Calculated properties

- intermetallic Ba3Pt2Ag3 in No. 63: r2SCAN R(450 nm) 39 %, R(550 nm) 38 %, R(633 nm) 40 %, R(650 nm) 40 %
- intermetallic ScRh5Ga4 in No. 123: r2SCAN R(450 nm) 45 %, R(550 nm) 47 %, R(633 nm) 48 %, R(650 nm) 48 %
- intermetallic Sc2Zn3Ga3 in No. 47: r2SCAN R(450 nm) 64 %, R(550 nm) 62 %, R(633 nm) 58 %, R(650 nm) 57 %
- intermetallic Ca8RhAg2 in No. 12: r2SCAN R(450 nm) 55 %, R(550 nm) 63 %, R(633 nm) 67 %, R(650 nm) 68 %
- intermetallic CuAg8Ga2 in No. 12: r2SCAN R(450 nm) 69 %, R(550 nm) 73 %, R(633 nm) 79 %, R(650 nm) 80 %
- intermetallic HfTiRuIr in No. 216: r2SCAN R(450 nm) 50 %, R(550 nm) 49 %, R(633 nm) 48 %, R(650 nm) 47 %
- intermetallic ZrNiCuAl in No. 216: r2SCAN R(450 nm) 46 %, R(550 nm) 39 %, R(633 nm) 45 %, R(650 nm) 46 %
- intermetallic Mg2Zn2In3 in No. 65: r2SCAN R(450 nm) 83 %, R(550 nm) 84 %, R(633 nm) 83 %, R(650 nm) 83 %